DFT results

- wurtzite MgTe: r²SCAN+rVV10 shear modulus 13 GPa, Young's modulus 34 GPa